DFT results

clean (10-10)-oriented GaN surface, Ti atom (bonded to 4 N, and to N of the surface) of intact adsorbed Ti(NMe2)4, θ = 1.01 nm⁻² / r²SCAN ΔSCF on r²SCAN+rVV10 geometries (remark: not checked against measurements; partly dissociated, with a bond stretched by over 18%; less sure for a transition metal in a compound) / initial-state part of the Ti 2p3/2 shift (relative to Ti bonded to 4 N in gaseous Ti(NMe2)4) 2.40 eV